DFT results

| crystal | symmetry | case | functional | remark | electron affinity [eV] | measured |
|---|---|---|---|---|---|---|
| monoclinic Hf₂ZrSe₆ (hafnium zirconium selenide) | C2/m, No. 12 | 2D form, 1 ML | rev-vdW-DF2 | - | 5.27 | - |
| alpha-quartz SiO2 | P3221 | (0001) surface, 9.1 Å film | PBEsol | - | 4.69 | SiO2 (phase not stated): electron affinity 0.9 eV |
| monoclinic Bi₃SbTe₆ | Pm, No. 6 | 2D form, 2L | LDA | - | 4.71 | - |
| trigonal Si₂GeSn | P3m1, No. 156 | (112̄0) slab, d_slab = 8.2 Å, hydrogen termination | PBE | - | 3.39 | - |
| MoTe₂ (molybdenum telluride) | - | 2D form | r2SCAN+rVV10 | - | 3.97 | - |
| Ga3As2Sb | Imm2 | (010) surface, 6.3 Å film | PBE | - | 4.54 | - |
| 2H-WTe₂ | - | 2D form, 1 ML | HSE06@PBE | - | 3.17 | - |
| BeO | P42/mnm | (110) surface, 8.2 Å film | PBEsol | doubtful: the cell's symmetry or starting geometry may have kept it from a lower structure | 3.46 | BeO (P63mc): electron affinity 1.5 eV |
| BiSb3Se3Te3 | - | neutral Se vacancy (next to 2 Bi and 4 Sb) in a sheet, 20-atom cell | PBEsol | doubtful | 4.12 | - |
| tetragonal Bi₂O₂S | I4/mmm, No. 139 | (1 0 1) slab, t_film = 7.3 Å | PBEsol | - | 2.95 | - |
| InGaN₂ (indium gallium nitride) | - | (112̄0) thin film, around 8 Å in thickness, indices relative to the ordered structure's axes | PBE0@PBE | - | 4.13 | - |
| trigonal InBNP | P3m1, No. 156 | (112̄0) slab, t_film = 5.1 Å | PBE | - | 4.57 | - |